With r2SCAN on r2SCAN+rVV10 geometries, we obtain for a freestanding (101)-oriented tetragonal Hf₀.₅Zr₀.₅O₂ (P42/nmc) thin film with a thickness of 6 cation layers (indexed on a 3.6 × 3.6 × 5.2 Å cell, Hf and Zr in alternate planes, 1×2 cell, bare, doped with 1 Si for Hf per 90 Å² cell, dopants in the outermost cation layer at the face with the lower vacuum level before doping) (remark: the same calculation in r2SCAN+rVV10 missed its lab check) an E_seg(Si) relative to a mid-film site (negative means segregation is preferred) of -0.289 eV per Si.
With LDA on r2SCAN+rVV10 geometries, we obtain for a free-standing (111) slab of monoclinic (P21/c) HfO₂ with 6 cation layers (bare, 1 Si substituting Hf per 49 Å² of cell area, dopants in the subsurface cation layer) (remark: the same calculation in r2SCAN+rVV10 missed its lab check) an E_seg(Si) relative to a mid-film site (negative means segregation is preferred) of -0.493 eV per Si.
Calculations on a free-standing (-111) film of 6 cation layers cut from monoclinic (P21/c) ZrO2 (2×1 cell, bare, doped with 1 Si for Zr per 89 Å² cell, dopants in the outermost cation layer) with LDA on r2SCAN+rVV10 geometries (remark: the same calculation in r2SCAN+rVV10 missed its lab check) yield an E_seg(Si) relative to a mid-film site (negative means segregation is preferred) of -1.364 eV per Si.
Calculations on a P-3m1 hexagonal La₂O₃ (0001) film, free-standing, 6 cation layers (indexed on a 3.9 × 3.9 × 6.1 Å cell, 2×2 cell, bare, doped with 1 Si for La and 1 N for O per 53 Å² cell, dopants in the outermost cation layer) with one-shot HSE06 on r2SCAN+rVV10 orbitals and geometries (remark: the same calculation in r2SCAN+rVV10 missed its lab check; includes a lasting rearrangement of the host) yield an E_seg(Si) relative to a mid-film site (negative means segregation is preferred) of -1.910 eV per Si.